In3PBi2 (P3m1, no. 156) / GGA-PBEsol / lowest zone-center optical phonon frequency (negative if imaginary): 20.75 cm^-1
Nb4NaO5F (P4/mmm, no. 123) / SevenNet-l3i5 (machine-learned potential) / lowest zone-center optical phonon frequency (negative if imaginary): -91.25 cm^-1
Al4In3NAs6 (R3m, no. 160) / PET-OMAD-S+D3(BJ) (machine-learned potential) / lowest zone-center optical phonon frequency (negative if imaginary): -44.42 cm^-1
MoSe2 (R3m, no. 160), cell parameters taken from MoS2 / LDA / lowest zone-center optical phonon frequency (negative if imaginary): 187.8 cm^-1
ZnCdMgTe3 (P3m1, no. 156), under biaxial strain of +1% in the (0001) plane, other dimensions fixed / GGA-PBE / lowest zone-center optical phonon frequency (negative if imaginary): 29.81 cm^-1
LiNbO3-type MgTiO3 (R3c) / PBE+U / lowest zone-center optical phonon frequency (negative if imaginary): 235.4 cm^-1
AlGaY2O6 (R3, no. 146) / SevenNet-0+D3(BJ) (machine-learned potential) / lowest zone-center optical phonon frequency (negative if imaginary): 108.9 cm^-1
AlNb3N4 (P-6m2, no. 187) / PET-OMat-S (machine-learned potential) / lowest zone-center optical phonon frequency (negative if imaginary): 56.18 cm^-1